{"compound": "vapor-phase oxidative addition (OA) step RhH(CO)3 + NH3 → RhH2(NH2)(CO)3", "method": "ωB97X-D3(BJ)", "reaction entropy change ΔS at 298 K and a pressure of 1 bar [J/(mol K)]": -137.5, "reaction zero-point energy change ΔE_ZPE [kJ/mol]": 3.9}